- Ba3TaO6 (C2/m): r²SCAN magnetic moment per atom 0.10 μ_B/atom
- TiFe (Pm-3m), electrons: HSE06 with spin–orbit coupling absolute Seebeck coefficient S(T = 900 K) at doping level N = 1e+18 cm⁻³ 10 uV/K, absolute Seebeck coefficient S(T = 900 K) at doping level N = 1e+19 cm⁻³ 10 uV/K, absolute Seebeck coefficient S(T = 900 K) at doping level N = 1e+20 cm⁻³ 9 uV/K, absolute Seebeck coefficient S(T = 900 K) at doping level N = 1e+21 cm⁻³ 6 uV/K
- CsMgSb (P4/nmm): r2SCAN+rVV10 per-axis rms displacement of Cs atoms from equilibrium at 0 K 0.049 Å, per-axis rms displacement of Mg atoms from equilibrium at 0 K 0.062 Å, per-axis rms displacement of Sb atoms from equilibrium at 0 K 0.042 Å
- Bi$_{2}$ScCrO$_{6}$ (P2$_{1}$/c): r2SCAN+U and HSE06 static dielectric constant 83.3
- Na$_{2}$PdH$_{4}$ (I4/mmm): r²SCAN strongest infrared line wavenumber 1604 cm-1, integrated molar absorption coefficient of the strongest IR band 2950 km/mol, IR intensity summed over all modes 3601 km/mol, highest infrared-active longitudinal optical mode frequency 1679 cm-1
- Co$_{2}$Pt$_{2}$O$_{7}$ (Fd$\bar{3}$m): r2SCAN+U phonon free energy F$_{ph}$(50 K) 69 meV/atom, phonon free energy F$_{ph}$(100 K) 68 meV/atom, phonon free energy F$_{ph}$(200 K) 59 meV/atom, phonon free energy F$_{ph}$(298 K) 43 meV/atom, phonon free energy F$_{ph}$(600 K) -41 meV/atom, phonon free energy F$_{ph}$(1000 K) -208 meV/atom
- Lu$_{2}$Ti$_{4}$O$_{11}$ (C2/c): r²SCAN ΔE$_{hull}$ 5 meV/atom, crystal binding energy relative to isolated atoms 6.96 eV atom⁻¹, ρ 6.04 g/cm³
- Cu$_{2}$GaAlS$_{4}$ (I$\bar{4}$2m), valence-band holes: r2SCAN with spin–orbit coupling peak thermoelectric power factor per relaxation time at 300 K 10 ×10¹⁰ W/(m K² s), peak thermoelectric power factor per relaxation time at 600 K 37 ×10¹⁰ W/(m K² s), peak thermoelectric power factor per relaxation time at 900 K 58 ×10¹⁰ W/(m K² s)